Computed values

1. clean (110) surface of InP, reaction NH3 → NH2* + H* (dissociative adsorption), 1.47 nm² cell: r2SCAN+rVV10 H-P bond length of the newly formed bond in the product 1.42 angstrom, N-In bond length of the newly formed bond in the product 2.22 angstrom